DFT results

r²SCAN+rVV10 run on RbBaAs3 (rubidium barium arsenide) (C2/m) finished: magnitude of the Ba quadrupole coupling constant = 34.9 MHz, highest ν_NQR(Ba) = 17.9 MHz
DFT (r2SCAN) run on Ca4Hg3Sb (calcium mercury antimonide) (I4/mmm) finished: magnitude of the Sb quadrupole coupling constant = 56.8 MHz, highest ν_NQR(Sb) = 17.0 MHz
DFT (r2SCAN) run on GaHo4SbS9 (Aea2) finished: magnitude of the Sb quadrupole coupling constant = 334 MHz, highest ν_NQR(Sb) = 93.7 MHz
r²SCAN+rVV10 run on TaNb2Se6 (tantalum niobium selenide) (C2/m) finished: magnitude of the Nb quadrupole coupling constant = 53.9 MHz, highest ν_NQR(Nb) = 8.91 MHz
DFT (r2SCAN) run on La2Pd6AsP (Pmmn) finished: magnitude of the As quadrupole coupling constant = 31.4 MHz, highest ν_NQR(As) = 18.0 MHz, electric field gradient V_zz at P = 0.74 ×10²¹ V/m², (V_xx − V_yy)/V_zz at the P site = 0.21
r²SCAN+U run on Sr2Mn2O5 (Pbam) finished: magnitude of the Mn quadrupole coupling constant = 13.3 MHz, highest ν_NQR(Mn) = 3.95 MHz
DFT (r2SCAN) run on BaAu10Bi (Pmmm) finished: magnitude of the Bi quadrupole coupling constant = 264 MHz, highest ν_NQR(Bi) = 43.9 MHz
DFT (r2SCAN) run on Sc2MgZrRh4 intermetallic (R-3m) finished: magnitude of the Mg quadrupole coupling constant = 0.285 MHz, highest ν_NQR(Mg) = 0.085 MHz, electric field gradient V_zz at Zr = 0.52 ×10²¹ V/m², (V_xx − V_yy)/V_zz at the Zr site = 0.00, magnitude of the Zr quadrupole coupling constant = 2.19 MHz, highest ν_NQR(Zr) = 0.658 MHz